Task: estimate the rev-vdW-DF2//r2SCAN+rVV10 result for IF5 adsorbed on the α-cristobalite SiO2 (101) surface (4.9 single silanols nm⁻²) (coverage 0.61 per nm², intact) (remark: the same calculation in r2SCAN+rVV10 missed its lab check).
Answer: adsorption energy E_ads (negative = exothermic) -0.62 eV